Computed values

crystal & system & method & remark & result \\
\hline
amorphous Si3N4 with 4.3 NH2 and 4.3 NH per nm² & surface N atom (bonded to 3 Si; 3.7 Å below the adsorbate-free surface's top heavy atom) beside intact adsorbed Mo(NMe2)4, coverage 0.86 per nm² & r2SCAN ΔSCF on r2SCAN+rVV10 geometries & its lab check passed, but had no case like this; one small patch, and a learned potential made the glass; the surface is metastable, as it has a lower form; partly dissociated, with a bond stretched by over 18%; a bond of the surface opens & N 1s core-level binding energy (CLBE, from the surface's pre-adsorption vacuum level, aligned to one measured peak) 401.24 eV; nitrogen 1s core-electron binding energy shift (ΔCEBE) from the same level in the substrate 0.22 eV; N 1s initial-state shift vs. the substrate line 0.48 eV; ΔBE_final(N 1s) vs. substrate peak -0.26 eV \\
(101)-oriented α-cristobalite SiO₂ with a single-silanol surface concentration of 4.9 × 10¹⁴ cm⁻² & N atom (in C4H15HfN2O3Si; bonded to 2 C and Si) of the adsorbed product of the step Hf-O-H* + SiH(NMe2)3 → Hf-O-SiH(NMe2)2* + HNMe2 (earlier: HfCl4 binds at O-H and loses Cl as HCl, then H2O replaces the grafted group's Cl with OH, releasing HCl (three times)), coverage 0.61 per nm² & HSE06 ΔSCF on r2SCAN+rVV10 geometries & its lab check passed, but had no case like this; the product may have lower forms & N 1s core-level binding energy (CLBE, from the surface's pre-adsorption vacuum level, aligned to one measured peak) 404.34 eV \\